DFT results

formula & symmetry & method & Ni-site bond length averaged over the 10 nearest neighbours [Å] \\
\hline
Ca4NiPd3Zn2 & C2 & r²SCAN & 2.871 \\